Computed values

formula; case; method; shortest C_ads–Ir_surf bond distance [angstrom]
CF3COOH adsorbed on bare Ir(111); coverage 0.98 per nm², intact; vdW-DF2; 2.17